Relaxed structures from a DFT study of these cases:
- WOCl4 adsorbed on a full inhibitor layer of aniline (bound by aniline → C6H6N* + ½ H2; 4.5 per nm²) on bare TiN(100)
- the reaction [C6H6N]* + WOCl4 → Cl* + [C6H6N]WOCl3 at a full inhibitor layer of aniline (bound by aniline → C6H6N* + ½ H2; 4.5 per nm²) on bare TiN(100)
- WOCl4 adsorbed on a full inhibitor layer of aniline (bound by aniline → C6H6N* + ½ H2; 4.5 per nm²), less one molecule per cell, on bare TiN(100)
- the reaction [C6H5N]H* + WOCl4 → [C6H5N]WOCl3* + HCl at a full inhibitor layer of aniline (bound by aniline → C6H6N* + ½ H2; 4.5 per nm²), less one molecule per cell, on bare TiN(100)

They can include metastable forms and reference structures, such as a clean host or a free molecule. Learned potentials proposed many of the starting structures, and made any amorphous part.

A slab (C48Cl4H48N88OTi80W), relaxed in r2SCAN+rVV10 with the first 80 atoms held:
270
Lattice="13.3585 0 0 0 13.3585 0 0 0 30" pbc="T T F"
N 0 0 6
N 6.679 0 6
Ti 4.676 0.668 6
Ti 11.355 0.668 6
N 2.672 1.336 6
N 9.351 1.336 6
Ti 0.668 2.004 6
Ti 7.347 2.004 6
N 5.343 2.672 6
N 12.023 2.672 6
Ti 3.34 3.34 6
Ti 10.019 3.34 6
N 1.336 4.008 6
N 8.015 4.008 6
Ti 6.011 4.676 6
Ti 12.691 4.676 6
N 4.008 5.343 6
N 10.687 5.343 6
Ti 2.004 6.011 6
Ti 8.683 6.011 6
N 0 6.679 6
N 6.679 6.679 6
Ti 4.676 7.347 6
Ti 11.355 7.347 6
N 2.672 8.015 6
N 9.351 8.015 6
Ti 0.668 8.683 6
Ti 7.347 8.683 6
N 5.343 9.351 6
N 12.023 9.351 6
Ti 3.34 10.019 6
Ti 10.019 10.019 6
N 1.336 10.687 6
N 8.015 10.687 6
Ti 6.011 11.355 6
Ti 12.691 11.355 6
N 4.008 12.023 6
N 10.687 12.023 6
Ti 2.004 12.691 6
Ti 8.683 12.691 6
Ti 0 0 8.112
Ti 6.679 0 8.112
N 4.676 0.668 8.112
N 11.355 0.668 8.112
Ti 2.672 1.336 8.112
Ti 9.351 1.336 8.112
N 0.668 2.004 8.112
N 7.347 2.004 8.112
Ti 5.343 2.672 8.112
Ti 12.023 2.672 8.112
N 3.34 3.34 8.112
N 10.019 3.34 8.112
Ti 1.336 4.008 8.112
Ti 8.015 4.008 8.112
N 6.011 4.676 8.112
N 12.691 4.676 8.112
Ti 4.008 5.343 8.112
Ti 10.687 5.343 8.112
N 2.004 6.011 8.112
N 8.683 6.011 8.112
Ti 0 6.679 8.112
Ti 6.679 6.679 8.112
N 4.676 7.347 8.112
N 11.355 7.347 8.112
Ti 2.672 8.015 8.112
Ti 9.351 8.015 8.112
N 0.668 8.683 8.112
N 7.347 8.683 8.112
Ti 5.343 9.351 8.112
Ti 12.023 9.351 8.112
N 3.34 10.019 8.112
N 10.019 10.019 8.112
Ti 1.336 10.687 8.112
Ti 8.015 10.687 8.112
N 6.011 11.355 8.112
N 12.691 11.355 8.112
Ti 4.008 12.023 8.112
Ti 10.687 12.023 8.112
N 2.004 12.691 8.112
N 8.683 12.691 8.112
Ti 11.396 0.632 10.246
Ti 4.7 0.651 10.207
N 2.677 1.332 10.245
N 9.37 1.324 10.243
Ti 0.672 2.026 10.231
Ti 7.362 2.004 10.219
N 5.339 2.678 10.243
N 12.016 2.672 10.242
Ti 3.306 3.357 10.224
Ti 9.996 3.356 10.227
Ti 6.058 4.685 10.226
Ti 12.735 4.677 10.224
N 4.01 5.34 10.242
Ti 1.968 5.993 10.219
Ti 8.646 6.01 10.233
N 13.35 6.686 10.242
Ti 4.696 7.329 10.224
Ti 11.356 7.354 10.23
N 2.67 8.006 10.227
N 9.354 8.016 10.249
Ti 0.655 8.69 10.225
Ti 7.358 8.675 10.241
N 5.337 9.354 10.239
Ti 3.307 10.033 10.218
Ti 10.012 10.038 10.249
Ti 6.044 11.361 10.215
N 4.001 12.024 10.238
Ti 1.949 12.686 10.222
Ti 8.666 12.675 10.233
N 0 0.005 10.262
N 6.685 0.003 10.251
N 1.339 4.005 10.251
N 8.022 4.003 10.254
N 10.687 5.348 10.251
N 6.676 6.683 10.259
N 12.015 9.355 10.262
N 1.332 10.683 10.256
N 8.016 10.681 10.252
Ti 12.712 11.346 10.252
N 10.693 12.02 10.274
Ti 9.362 1.332 12.231
Ti 2.679 1.354 12.231
Ti 5.36 2.664 12.224
Ti 12.04 2.677 12.23
Ti 3.989 5.338 12.23
Ti 2.65 8.015 12.226
Ti 5.337 9.342 12.224
Ti 4.002 12.044 12.242
N 4.646 0.673 12.281
N 0.685 2.043 12.316
N 7.369 2.009 12.286
N 10.045 3.327 12.343
N 6.003 4.666 12.338
N 12.691 4.67 12.329
Ti 10.675 5.353 12.251
N 2.009 6.008 12.324
N 8.691 5.994 12.321
N 4.648 7.34 12.322
N 11.34 7.333 12.295
Ti 9.345 8.038 12.328
N 0.682 8.674 12.29
N 7.317 8.682 12.325
N 3.352 10.018 12.312
N 10.009 10.021 12.306
N 5.971 11.356 12.297
N 12.709 11.35 12.327
N 2.018 12.697 12.321
N 8.691 12.709 12.32
N 11.373 0.676 12.378
N 3.355 3.329 12.369
Ti 13.345 6.655 12.392
Ti 12.045 9.326 12.397
Ti 10.702 11.998 12.375
Ti 6.646 0.021 12.482
Ti 6.644 6.637 12.534
Ti 1.365 10.666 12.501
Ti 7.97 10.705 12.525
Ti 0.022 0.026 12.553
Ti 8.052 3.968 12.551
Ti 1.368 3.988 12.678
H 3.286 8.446 14.1
N 6.415 0.415 14.388
H 11.53 4.923 14.448
N 13.281 6.894 14.435
O 11.974 9.344 14.392
N 7.798 10.934 14.426
H 4.505 11.889 14.414
N 0.313 0.101 14.48
N 8.06 3.869 14.508
H 0.986 5.189 14.534
N 6.61 6.686 14.496
N 1.446 10.479 14.487
H 9.467 1.528 14.57
N 1.349 4.222 14.591
H 12.245 2.385 14.675
H 5.003 4.541 14.687
H 0.563 7.63 14.722
H 5.861 9.088 14.732
H 8.549 11.579 14.675
H 1.107 12.875 14.733
H 7.14 1.028 14.756
H 7.662 4.755 14.818
H 7.228 7.453 14.758
Cl 9.345 8.112 14.751
H 0.736 11.05 14.943
Cl 10.717 11.824 14.926
C 2.695 8.431 15.013
C 11.382 5.672 15.228
C 4.4 12.674 15.167
C 5.414 0.277 15.304
C 12.313 6.718 15.34
C 1.938 9.565 15.382
C 9 1.841 15.505
C 6.978 10.773 15.505
C 13.123 0.654 15.62
C 12.383 1.841 15.61
C 8.313 3.064 15.593
C 5.247 5.015 15.634
C 6.093 6.14 15.648
H 3.518 6.546 15.581
C 5.986 9.788 15.559
H 2.209 1.925 15.794
C 1.446 3.943 15.944
C 2.977 7.419 15.917
W 11.043 9.447 15.895
H 9.751 4.637 16.092
H 2.773 11.668 16.08
C 10.433 5.461 16.203
C 3.483 12.469 16.184
H 9.789 0.141 16.524
C 5.414 1.063 16.474
C 1.889 2.719 16.462
H 0.761 5.893 16.489
C 12.235 7.569 16.52
C 9.214 1.051 16.627
H 6.176 1.823 16.587
C 7.149 11.597 16.634
H 7.897 12.377 16.589
C 5.252 9.607 16.721
C 11.919 2.398 16.789
H 11.39 3.339 16.764
H 4.107 3.619 16.778
C 4.753 4.484 16.816
H 13.161 8.054 16.82
H 4.531 8.812 16.772
C 1.704 9.704 16.766
C 13.339 0.039 16.863
C 7.927 3.476 16.889
C 1.061 4.933 16.866
C 6.441 6.685 16.903
H 7.113 7.535 16.937
H 0.561 12.486 16.887
H 7.456 4.441 17.004
H 1.216 10.599 17.115
C 2.633 7.539 17.257
C 10.368 6.238 17.36
Cl 9.22 9.58 17.417
C 3.548 13.194 17.361
C 4.519 0.825 17.492
C 11.292 7.244 17.537
Cl 12.18 10.508 17.61
C 2.042 8.724 17.679
C 1.9 2.52 17.835
C 5.457 10.405 17.836
C 6.405 11.42 17.779
C 8.765 1.447 17.878
H 2.875 6.747 17.949
C 12.828 0.566 18.032
C 12.125 1.763 18.006
C 8.144 2.685 18.001
C 5.076 5.053 18.043
H 9.616 6.032 18.111
C 5.927 6.156 18.075
H 2.195 1.56 18.218
C 1.09 4.728 18.23
H 2.865 12.964 18.17
H 4.582 1.418 18.399
H 11.323 7.807 18.462
H 6.57 12.074 18.627
H 8.946 0.82 18.742
C 1.509 3.506 18.731
H 1.822 8.886 18.729
H 4.869 10.241 18.732
H 11.745 2.206 18.918
H 0.782 5.529 18.895
H 12.997 0.047 18.969
H 7.817 3.044 18.971
H 4.67 4.635 18.957
H 6.2 6.612 19.02
H 1.517 3.309 19.797

A slab (C48Cl4H48N88OTi80W, net moment 1.4 μB), relaxed in r2SCAN+rVV10 with the first 80 atoms held:
270
Lattice="13.3585 0 0 0 13.3585 0 0 0 30" pbc="T T F"
N 0 0 6
N 6.679 0 6
Ti 4.676 0.668 6
Ti 11.355 0.668 6
N 2.672 1.336 6
N 9.351 1.336 6
Ti 0.668 2.004 6
Ti 7.347 2.004 6
N 5.343 2.672 6
N 12.023 2.672 6
Ti 3.34 3.34 6
Ti 10.019 3.34 6
N 1.336 4.008 6
N 8.015 4.008 6
Ti 6.011 4.676 6
Ti 12.691 4.676 6
N 4.008 5.343 6
N 10.687 5.343 6
Ti 2.004 6.011 6
Ti 8.683 6.011 6
N 0 6.679 6
N 6.679 6.679 6
Ti 4.676 7.347 6
Ti 11.355 7.347 6
N 2.672 8.015 6
N 9.351 8.015 6
Ti 0.668 8.683 6
Ti 7.347 8.683 6
N 5.343 9.351 6
N 12.023 9.351 6
Ti 3.34 10.019 6
Ti 10.019 10.019 6
N 1.336 10.687 6
N 8.015 10.687 6
Ti 6.011 11.355 6
Ti 12.691 11.355 6
N 4.008 12.023 6
N 10.687 12.023 6
Ti 2.004 12.691 6
Ti 8.683 12.691 6
Ti 0 0 8.112
Ti 6.679 0 8.112
N 4.676 0.668 8.112
N 11.355 0.668 8.112
Ti 2.672 1.336 8.112
Ti 9.351 1.336 8.112
N 0.668 2.004 8.112
N 7.347 2.004 8.112
Ti 5.343 2.672 8.112
Ti 12.023 2.672 8.112
N 3.34 3.34 8.112
N 10.019 3.34 8.112
Ti 1.336 4.008 8.112
Ti 8.015 4.008 8.112
N 6.011 4.676 8.112
N 12.691 4.676 8.112
Ti 4.008 5.343 8.112
Ti 10.687 5.343 8.112
N 2.004 6.011 8.112
N 8.683 6.011 8.112
Ti 0 6.679 8.112
Ti 6.679 6.679 8.112
N 4.676 7.347 8.112
N 11.355 7.347 8.112
Ti 2.672 8.015 8.112
Ti 9.351 8.015 8.112
N 0.668 8.683 8.112
N 7.347 8.683 8.112
Ti 5.343 9.351 8.112
Ti 12.023 9.351 8.112
N 3.34 10.019 8.112
N 10.019 10.019 8.112
Ti 1.336 10.687 8.112
Ti 8.015 10.687 8.112
N 6.011 11.355 8.112
N 12.691 11.355 8.112
Ti 4.008 12.023 8.112
Ti 10.687 12.023 8.112
N 2.004 12.691 8.112
N 8.683 12.691 8.112
Ti 11.397 0.632 10.247
Ti 4.7 0.652 10.208
N 2.677 1.332 10.244
N 9.369 1.324 10.243
Ti 0.673 2.025 10.231
Ti 7.361 2.005 10.22
N 5.339 2.679 10.243
N 12.016 2.672 10.242
Ti 3.306 3.357 10.225
Ti 9.996 3.355 10.225
Ti 6.058 4.685 10.227
Ti 12.735 4.677 10.224
N 4.01 5.341 10.241
Ti 1.969 5.994 10.22
Ti 8.645 6.009 10.233
N 13.35 6.687 10.241
Ti 4.695 7.33 10.224
Ti 11.357 7.357 10.231
N 2.67 8.006 10.23
N 9.354 8.015 10.246
Ti 0.654 8.692 10.227
Ti 7.358 8.676 10.24
N 5.337 9.354 10.237
Ti 3.309 10.031 10.218
Ti 6.044 11.362 10.214
N 4.001 12.025 10.237
Ti 1.949 12.688 10.222
Ti 8.664 12.675 10.233
N 0 0.005 10.262
N 6.685 0.004 10.251
N 1.34 4.006 10.251
N 8.021 4.003 10.255
N 10.687 5.348 10.251
N 6.677 6.683 10.26
N 12.016 9.356 10.26
Ti 10.014 10.037 10.252
N 1.333 10.684 10.256
N 8.016 10.681 10.253
Ti 12.711 11.345 10.255
N 10.692 12.02 10.273
Ti 9.363 1.334 12.23
Ti 2.678 1.353 12.231
Ti 5.359 2.666 12.224
Ti 12.041 2.678 12.228
Ti 3.988 5.339 12.23
Ti 2.649 8.015 12.234
Ti 5.337 9.343 12.221
Ti 4.003 12.044 12.24
N 4.645 0.673 12.284
N 0.684 2.043 12.317
N 7.369 2.01 12.29
N 10.046 3.327 12.343
N 6.003 4.667 12.339
N 12.69 4.67 12.328
Ti 10.673 5.35 12.25
N 2.008 6.007 12.326
N 8.692 5.993 12.322
N 4.65 7.34 12.321
N 11.339 7.332 12.293
Ti 9.348 8.039 12.312
N 0.683 8.675 12.294
N 7.323 8.682 12.33
N 3.355 10.02 12.308
N 10.006 10.019 12.312
N 5.971 11.356 12.297
N 12.711 11.357 12.327
N 2.019 12.698 12.319
N 8.691 12.707 12.325
N 11.373 0.676 12.383
N 3.354 3.33 12.371
Ti 13.343 6.652 12.377
Ti 12.049 9.331 12.407
Ti 10.697 12 12.36
Ti 6.645 0.021 12.479
Ti 6.646 6.636 12.535
Ti 1.367 10.671 12.491
Ti 7.967 10.7 12.526
Ti 0.019 0.025 12.556
Ti 8.053 3.968 12.552
Ti 1.367 3.989 12.677
H 3.328 8.497 14.077
N 6.419 0.403 14.389
H 11.576 4.861 14.449
N 13.25 6.905 14.436
O 11.973 9.373 14.389
N 7.79 10.915 14.433
H 4.51 11.873 14.424
N 0.332 0.085 14.484
N 8.068 3.879 14.512
H 0.979 5.188 14.541
N 6.61 6.687 14.499
N 1.453 10.483 14.483
H 9.438 1.518 14.585
N 1.337 4.22 14.592
H 5.011 4.533 14.692
H 0.49 7.68 14.71
H 5.84 9.076 14.727
H 8.515 11.589 14.677
H 1.15 12.879 14.702
H 7.138 1.026 14.75
H 12.172 2.298 14.765
H 7.688 4.774 14.819
H 7.216 7.463 14.76
Cl 9.379 8.066 14.774
H 0.756 11.062 14.948
Cl 10.694 11.833 14.946
C 2.702 8.428 14.964
C 11.413 5.595 15.238
C 4.417 12.65 15.187
C 5.427 0.26 15.313
C 12.294 6.692 15.337
C 1.933 9.547 15.358
C 8.978 1.842 15.52
H 3.532 6.534 15.492
C 6.974 10.743 15.514
C 8.305 3.074 15.6
C 5.255 5.009 15.639
C 5.976 9.763 15.563
C 13.162 0.597 15.651
C 12.376 1.754 15.687
C 6.097 6.137 15.651
H 2.239 1.928 15.773
C 2.977 7.391 15.844
C 1.429 3.926 15.942
W 11.02 9.493 15.891
H 2.815 11.623 16.126
H 9.885 4.465 16.151
C 10.52 5.327 16.245
C 3.517 12.433 16.218
C 1.901 2.709 16.448
H 9.748 0.14 16.549
C 5.435 1.045 16.483
H 0.695 5.853 16.508
C 12.16 7.55 16.506
C 9.183 1.057 16.647
H 6.191 1.812 16.587
H 7.9 12.335 16.611
C 1.678 9.643 16.742
C 5.242 9.576 16.725
C 7.151 11.555 16.652
H 4.117 3.613 16.784
C 4.761 4.479 16.821
H 13.063 8.092 16.78
H 4.513 8.787 16.767
C 11.928 2.266 16.893
H 11.36 3.183 16.905
C 7.923 3.496 16.894
C 1.019 4.897 16.874
C 6.445 6.682 16.906
H 7.118 7.531 16.94
H 0.711 12.447 16.862
C 0.086 13.329 16.874
H 7.469 4.47 17.005
H 1.185 10.527 17.11
C 2.613 7.468 17.18
C 10.446 6.086 17.421
Cl 9.218 9.511 17.43
C 3.592 13.159 17.395
C 4.555 0.8 17.513
C 11.3 7.148 17.573
C 2.009 8.638 17.63
Cl 12.158 10.526 17.607
C 1.924 2.499 17.819
C 5.457 10.359 17.849
C 6.411 11.369 17.797
C 8.739 1.464 17.895
H 2.853 6.66 17.854
C 8.131 2.71 18.011
C 5.083 5.05 18.049
C 12.951 0.452 18.07
C 12.196 1.617 18.09
C 5.933 6.154 18.079
H 2.248 1.544 18.191
C 1.057 4.681 18.237
H 9.745 5.81 18.199
H 2.923 12.925 18.214
H 4.625 1.393 18.419
H 11.324 7.719 18.493
C 1.514 3.467 18.726
H 1.778 8.768 18.682
H 4.872 10.189 18.745
H 6.581 12.014 18.652
H 8.912 0.84 18.763
H 0.732 5.468 18.909
H 11.828 2.026 19.022
H 7.807 3.079 18.978
H 4.678 4.632 18.963
H 6.206 6.611 19.024
H 13.174 13.284 18.991
H 1.534 3.263 19.79

A slab (C48Cl4H48N88OTi80W), relaxed in r2SCAN+rVV10 with the first 80 atoms held:
270
Lattice="13.3585 0 0 0 13.3585 0 0 0 30" pbc="T T F"
N 0 0 6
N 6.679 0 6
Ti 4.676 0.668 6
Ti 11.355 0.668 6
N 2.672 1.336 6
N 9.351 1.336 6
Ti 0.668 2.004 6
Ti 7.347 2.004 6
N 5.343 2.672 6
N 12.023 2.672 6
Ti 3.34 3.34 6
Ti 10.019 3.34 6
N 1.336 4.008 6
N 8.015 4.008 6
Ti 6.011 4.676 6
Ti 12.691 4.676 6
N 4.008 5.343 6
N 10.687 5.343 6
Ti 2.004 6.011 6
Ti 8.683 6.011 6
N 0 6.679 6
N 6.679 6.679 6
Ti 4.676 7.347 6
Ti 11.355 7.347 6
N 2.672 8.015 6
N 9.351 8.015 6
Ti 0.668 8.683 6
Ti 7.347 8.683 6
N 5.343 9.351 6
N 12.023 9.351 6
Ti 3.34 10.019 6
Ti 10.019 10.019 6
N 1.336 10.687 6
N 8.015 10.687 6
Ti 6.011 11.355 6
Ti 12.691 11.355 6
N 4.008 12.023 6
N 10.687 12.023 6
Ti 2.004 12.691 6
Ti 8.683 12.691 6
Ti 0 0 8.112
Ti 6.679 0 8.112
N 4.676 0.668 8.112
N 11.355 0.668 8.112
Ti 2.672 1.336 8.112
Ti 9.351 1.336 8.112
N 0.668 2.004 8.112
N 7.347 2.004 8.112
Ti 5.343 2.672 8.112
Ti 12.023 2.672 8.112
N 3.34 3.34 8.112
N 10.019 3.34 8.112
Ti 1.336 4.008 8.112
Ti 8.015 4.008 8.112
N 6.011 4.676 8.112
N 12.691 4.676 8.112
Ti 4.008 5.343 8.112
Ti 10.687 5.343 8.112
N 2.004 6.011 8.112
N 8.683 6.011 8.112
Ti 0 6.679 8.112
Ti 6.679 6.679 8.112
N 4.676 7.347 8.112
N 11.355 7.347 8.112
Ti 2.672 8.015 8.112
Ti 9.351 8.015 8.112
N 0.668 8.683 8.112
N 7.347 8.683 8.112
Ti 5.343 9.351 8.112
Ti 12.023 9.351 8.112
N 3.34 10.019 8.112
N 10.019 10.019 8.112
Ti 1.336 10.687 8.112
Ti 8.015 10.687 8.112
N 6.011 11.355 8.112
N 12.691 11.355 8.112
Ti 4.008 12.023 8.112
Ti 10.687 12.023 8.112
N 2.004 12.691 8.112
N 8.683 12.691 8.112
N 6.682 0.003 10.241
Ti 11.363 0.626 10.224
Ti 4.68 0.655 10.196
N 2.668 1.335 10.229
N 9.354 1.329 10.229
Ti 0.658 2.015 10.234
Ti 7.344 1.998 10.215
N 5.338 2.68 10.231
N 12.011 2.672 10.241
Ti 3.315 3.355 10.228
Ti 10.004 3.359 10.231
Ti 6.053 4.694 10.233
Ti 12.718 4.686 10.24
N 10.679 5.347 10.243
Ti 1.962 6.014 10.243
Ti 8.631 5.997 10.236
Ti 4.713 7.327 10.246
Ti 11.382 7.327 10.23
N 2.684 8.005 10.238
Ti 0.677 8.679 10.237
Ti 7.356 8.685 10.23
N 5.341 9.357 10.243
N 12.018 9.352 10.25
Ti 3.309 10.023 10.218
Ti 10.009 10.07 10.227
Ti 6.06 11.369 10.218
Ti 12.71 11.358 10.242
N 4.007 12.017 10.236
Ti 1.968 12.683 10.221
Ti 8.675 12.666 10.232
N 13.357 0.006 10.264
N 1.333 4.007 10.266
N 8.013 3.999 10.261
N 4.006 5.346 10.255
N -0.001 6.683 10.264
N 6.679 6.688 10.271
N 9.363 8.016 10.254
N 1.334 10.681 10.251
N 8.023 10.682 10.251
N 10.693 12.02 10.261
Ti 9.334 1.33 12.205
Ti 5.342 2.656 12.205
Ti 10.676 5.348 12.24
Ti 2.664 8.013 12.236
Ti 9.349 8.028 12.234
Ti 12.042 9.346 12.239
Ti 5.357 9.354 12.225
Ti 3.986 12.024 12.225
N 4.652 0.665 12.25
N 11.333 0.665 12.267
Ti 2.689 1.351 12.276
N 0.671 2.015 12.294
N 7.336 1.984 12.296
Ti 12.006 2.672 12.305
N 3.348 3.343 12.306
N 9.995 3.337 12.328
N 5.994 4.666 12.338
N 12.679 4.68 12.35
Ti 4.013 5.342 12.256
N 8.693 6.009 12.341
N 11.332 7.35 12.339
N 0.676 8.682 12.331
N 7.355 8.704 12.309
N 3.358 10.013 12.329
N 12.709 11.339 12.318
N 5.997 11.364 12.311
N 2.016 12.682 12.304
N 8.686 12.708 12.301
Ti 0.024 0.011 12.384
Ti 1.335 3.988 12.408
N 2.015 6.01 12.372
N 4.686 7.352 12.404
N 10.048 10.021 12.365
Ti 1.364 10.686 12.542
Ti 8.039 10.694 12.535
Ti 6.628 13.348 12.482
Ti 8.012 3.96 12.55
Ti 6.674 6.717 12.596
Ti 13.328 6.669 12.565
Ti 10.732 12.029 12.6
H 3.836 3.915 14.332
N 6.411 0.148 14.422
H 9.141 1.431 14.419
H 2.836 8.453 14.355
O 0.269 0.358 14.46
N 7.845 3.787 14.544
H 11.191 5.077 14.475
H 7.936 6.238 14.519
N 7.04 6.725 14.535
N 13.247 6.822 14.522
N 1.391 10.738 14.496
N 8.008 10.838 14.461
N 11.038 12.38 14.5
H 11.05 0.041 14.554
H 5.174 11.129 14.56
H 6.884 0.999 14.72
Cl 3.033 1.284 14.723
Cl 11.836 2.483 14.682
H 9.303 8.517 14.666
H 7.602 11.753 14.666
N 1.211 3.658 14.799
H 7.243 4.542 14.864
H 0.639 7.427 14.858
H 0.961 11.591 14.853
H 0.338 4.153 14.999
H 11.567 9.813 15.169
C 3.555 4.25 15.321
C 2.445 8.707 15.337
C 8.785 1.711 15.407
C 11.409 5.514 15.446
W 0.816 1.642 15.537
H 5.37 8.612 15.538
C 1.761 9.923 15.527
C 5.095 11.736 15.456
C 5.702 13 15.491
C 8.106 2.923 15.589
C 12.481 6.41 15.585
C 9.096 9.012 15.614
C 8.424 10.24 15.619
C 2.208 4.2 15.688
C 11.47 11.897 15.717
H 5.561 4.62 15.915
C 6.777 7.021 15.861
C 11.682 10.537 15.97
C 4.532 4.598 16.236
H 3.319 6.963 16.201
H 9.42 13.208 16.216
C 5.886 8.011 16.279
C 8.991 0.813 16.439
H 9.986 4.247 16.403
C 2.785 7.883 16.396
C 10.738 5.01 16.549
H 8.275 5.653 16.544
H 11.545 0.495 16.601
H 4.074 10.227 16.551
C 4.51 11.212 16.596
C 5.622 0.377 16.686
H 6.033 1.377 16.707
H 10.025 7.475 16.756
C 9.5 8.419 16.79
C 11.678 12.797 16.78
C 7.691 3.189 16.916
C 7.489 6.327 16.856
C 12.79 6.826 16.897
C 1.49 10.289 16.858
C 8.18 10.853 16.865
H 7.635 11.79 16.892
C 1.872 4.603 16.986
H 0.259 7.509 17.038
H 1.011 11.241 17.039
H 7.125 4.083 17.123
Cl 1.762 0.428 17.253
H 0.835 4.63 17.282
C 11.965 10.108 17.254
Cl 12.959 2.496 17.396
H 12.084 9.051 17.434
C 4.198 4.899 17.551
C 5.705 8.258 17.634
C 8.639 1.132 17.741
C 2.479 8.256 17.699
C 11.067 5.422 17.833
C 4.491 11.922 17.788
C 5.04 13.2 17.818
C 2.859 4.918 17.91
H 5.048 9.057 17.943
C 1.842 9.474 17.917
C 7.994 2.342 17.968
C 12.098 6.344 17.993
C 9.256 9.034 18.011
C 8.596 10.257 18.039
C 11.974 12.362 18.059
C 7.263 6.535 18.201
H 4.971 5.147 18.267
C 12.089 11.003 18.312
H 8.836 0.433 18.545
H 2.758 7.616 18.526
C 6.358 7.509 18.604
H 5.002 0.434 18.726
H 10.55 5.005 18.689
H 4.026 11.496 18.669
H 12.114 13.095 18.845
H 2.565 5.177 18.921
H 7.837 5.973 18.931
H 9.58 8.559 18.929
H 1.61 9.796 18.926
H 7.67 2.612 18.967
H 12.381 6.681 18.985
H 8.393 10.746 18.985
H 12.296 10.639 19.312
H 6.196 7.717 19.655
